Simulation summary

Crystal & Space group & Functional & Remark & Highest Γ-point phonon frequency [cm^-1] \\
\hline
FeCoNi & #107 & PBE & without LO-TO splitting & 257 \\